Simulation summary

CaMg3In9 (C2/m) / DFT-r2SCAN / colour CIELAB (L*) 92 / colour CIELAB (a*) -1 / colour CIELAB (b*) -1 / colour CIELAB (C*) 1
SrNiRu2O8 (C2/m) / r²SCAN+U / shear modulus 21.8 GPa / Young's modulus 56.1 GPa / Poisson ratio 0.28 / density 4.51 g/cm³ / hydrostatic bulk modulus 34.2 GPa / universal anisotropy index 3.1
Rb2LiVS4 (Fddd) / r²SCAN+rVV10 / field gradient Vzz (S) 1.34 ×10²¹ V/m² / field gradient's asymmetry (S) 0.28 / quadrupole coupling size (S) 2.24 MHz / highest NQR line (S) 1.14 MHz
NaBaInS3 (Cmcm) / r²SCAN+rVV10 shifted to the HSE06 gap / refractive index at long wavelengths 2.22 / electronic permittivity 4.94 / refractive index at 589 nm 2.34 / birefringence at long wavelengths 0.039 / birefringence at 589 nm 0.037 / onset of direct absorption at 1 per μm 2.74 eV
CsRb3K2I6 (C2/m) / r²SCAN+rVV10 / field gradient Vzz (Cs) -1.95 ×10²¹ V/m² / field gradient's asymmetry (Cs) 0.14 / quadrupole coupling size (Cs) 0.162 MHz / highest NQR line (Cs) 0.035 MHz / field gradient Vzz (K) 0.142 ×10²¹ V/m² / field gradient's asymmetry (K) 0.34
AuGa4Se7 (Pmn21) / DFT-HSE06 / computed band gap 0.0 eV
boron disulfide (P21/c) / r²SCAN+rVV10 / mean Bader charge (B) 1.76 e / mean Bader charge (S) -0.88 e
SrCu4SbP2 (P4/mmm) / DFT-r2SCAN / reflectance (450 nm) 34 % / reflectance (550 nm) 33 % / reflectance (633 nm) 40 % / reflectance (650 nm) 40 %
Fe6GaSi (P4/mmm) / DFT-r2SCAN / width of hyperbolic range 0.00 eV / mean interband ε2 from 800 to 2500 nm 39
VRh5Pt6 (Immm) / DFT-r2SCAN / states at the Fermi level 1.20 per eV per atom
MoFeGe (F-43m) / DFT-r2SCAN / electrons per atom (filled shells, Mo 4d) 5.2 / band centre from the valence band top (filled shells, Mo 4d) -2.52 eV / electrons per atom (filled shells, Fe 3d) 7.0 / band centre from the valence band top (filled shells, Fe 3d) -1.72 eV / electrons per atom (filled shells, Ge 4s) 1.3 / band centre from the valence band top (filled shells, Ge 4s) -9.29 eV
YMgO (Cmce) / DFT-r2SCAN / bulk modulus 58 GPa
LuCuSn (P63/mmc) / DFT-r2SCAN / formation energy -0.5 eV/atom
Y2NiAlSi (Imm2) / DFT-r2SCAN / electrons per atom (filled shells, Y 4d) 2.1 / band centre from the Fermi level (filled shells, Y 4d) -2.11 eV / electrons per atom (filled shells, Ni 3d) 8.9 / band centre from the Fermi level (filled shells, Ni 3d) -1.90 eV / electrons per atom (filled shells, Al 3p) 2.4 / band centre from the Fermi level (filled shells, Al 3p) -2.65 eV
CaMgPd6 (P4/mmm) / DFT-r2SCAN / states at the Fermi level per eV per atom of its element (Ca 3d) 0.16 / states at the Fermi level per eV per atom of its element (Pd 4d) 0.94
FrAlSe2 (C2/c) / r²SCAN+rVV10 shifted to the HSE06 gap / onset of direct absorption at 1 per μm 4.20 eV / computed onset above band gap 0.59 eV / onset of direct absorption at 10 per μm 4.61 eV / direct absorption at 589 nm 0.00 per μm / efficiency of an ideal solar cell 0.5 μm thick by direct absorption 0.0 %